First-principles data

KIn2CAs (space group P4mm), on the lattice of KIn2CP by PBEsol (remark: doubtful) -> density of states within about 0.2 eV of the Fermi level 0.157 states/eV per atom
WC-type tungsten mononitride, biaxially strained by +1% in the (0001) plane by PBEsol (remark: doubtful: the k-mesh, or the interpolation on it, may be too coarse) -> density of states within about 0.2 eV of the Fermi level 0.493 states/eV per atom